Computed values

Formula  Space group  Case  Method  Remark  Potential energy over the perfect crystal's (at the trajectory's highest frame) [eV]
GaSb  F-43m  recoiling Sb atom, bonded to 4 Ga, 144-atom cell at 0 K, kicked along [-0.2 -1 -0.57], 29° from pointing at a bonded neighbour, on a line that passes 1.3 Å from the Ga atom 2.3 Å ahead, one trajectory after a recoil of 14.3 eV  RPBE on r2SCAN geometries  not checked against measurements  9.96